First-principles data

hydroxylated α-cristobalite SiO2(101) (single silanols, 4.9 OH/nm²), reaction O-SiH(NMe2)2* + OH → O-SiH(NMe2)(OH)* + NMe2 (ligand's substitution by a radical; following O-H* + SiH(NMe2)3 → O-SiH(NMe2)2* + HNMe2; the grafted Si is bonded to one O of the surface), 1.63 nm² supercell | HSE06-D3(BJ)//r²SCAN+rVV10 (remark: not checked against measurements; a higher saddle may lie on the way) | TS energy relative to isolated reactants: -1.62 eV | reverse activation barrier Ea,r with respect to the adsorbed products: 0.55 eV | overall energy barrier including desorption (largest rise from any state to a subsequent one): 0.74 eV
amorphous SiO2 (OH/Si = 1/6, modeled as Si36O75H6), reaction Si-OH + HBr → Si-Br + H2O of one molecule with one Si-OH bond, minimum from a search over such bonds | r²SCAN on r²SCAN+rVV10 geometries (remark: barely checked against measurements; the glass is a bond-switching model; probably about 0.2 eV too low, to judge by coupled cluster on molecules) | ΔE‡ (relative to the separated gas molecule and glass): 0.93 eV
hydrogenated amorphous silicon carbonitride (a-SiCN:H, 21 at.% H, Si46N32C26H28 cell), reaction Si-H + HBr → Si-Br + H2 of one molecule with one Si-H bond, d(Si–H) = 1.49 Å at one site picked for a low product energy, attacked Si coordination 1 H + 2 N + 1 C, leaving H coordination 1 Si | rev-vdW-DF2 on r²SCAN+rVV10 geometries (remark: barely checked against measurements; the glass is a bond-switching model; this glass's gap and easiest reactions may be those of defects; probably about 0.2 eV too low, to judge by coupled cluster on molecules) | ΔE‡ (relative to the separated gas molecule and glass): 1.08 eV | energy barrier relative to the most stable pre-reaction complex at the bond: 1.13 eV
glassy Si2N2O, reaction Si-N + CH3OH → Si-OCH3 + H-N of one molecule with one Si-N bond, single representative site, d(Si–N) = 1.69 Å, attacked Si coordination: 1 O + 3 N, leaving N coordination: 3 Si, ∠Si–N–Si = 90° and 156° to the breaking bond | r²SCAN on r²SCAN+rVV10 geometries (remark: barely checked against measurements; a learned potential made the glass; probably about 0.2 eV too low, to judge by coupled cluster on molecules; the attacked bond doesn't fully break) | ΔE‡ (relative to the separated gas molecule and glass): 3.72 eV